{"formula": "tetragonal (P42/nmc) HfO2 with Tb on 18.8% of the cation sites and compensating vacancies on 4.69% of the O sites", "case": "stress-free, one quasi-random Hf26Tb6O61 cell", "xc": "DFT-LDA", "remark": "not checked against measurements; the tetragonal cell is distorted, and is tetragonal only on average; nearer to cubic than to tetragonal", "shortest cell edge in the pseudocubic setting [Å]": 5.076, "second-longest pseudocubic lattice parameter [Å]": 5.078, "longest pseudocubic axis [Å]": 5.079}
{"formula": "Hf0.25Zr0.75O2 + 6.25 at.% La (cation basis), orthorhombic Pbca, antipolar, with 1.56% of O sites empty to balance the dopant charge", "case": "fully relaxed Zr23Hf7La2O63 supercell, one special quasi-random structure", "xc": "r2SCAN meta-GGA", "remark": "not checked against measurements", "shortest cell edge in the pseudocubic setting [Å]": 5.065, "second-longest pseudocubic lattice parameter [Å]": 5.135, "longest pseudocubic axis [Å]": 5.290}
{"formula": "antipolar orthorhombic (Pbca) HfO2 with N on 3.12% of the anion sites and H on 3.12% of the anion sites", "case": "no external stress, supercell composition Hf32O60N2H2", "xc": "DFT-LDA", "remark": "not checked against measurements", "shortest cell edge in the pseudocubic setting [Å]": 4.951, "second-longest pseudocubic lattice parameter [Å]": 5.017, "longest pseudocubic axis [Å]": 5.172}
{"formula": "aluminum-doped tetragonal ZrO2 (P42/nmc) with a dopant cation fraction of 12.5%, compensating oxygen vacancies at a site fraction of 3.12% and the dopants filling neighboring cation planes one by one along the polar phase's c direction", "case": "no external stress, supercell composition Zr28Al4O62", "xc": "r2SCAN+rVV10", "remark": "not checked against measurements", "shortest cell edge in the pseudocubic setting [Å]": 5.035, "second-longest pseudocubic lattice parameter [Å]": 5.064, "longest pseudocubic axis [Å]": 5.183}